ordered AlAs₀.₇₅P₀.₂₅ (P-43m, #215)
functional: GFN1-xTB (tight binding)
cell volume per atom: 21.5 A^3/atom

SnSi₂CGe₂ (Imm2, #44)
functional: PET-MAD-S 1.6 (machine-learned potential)
cell volume per atom: 19.1 A^3/atom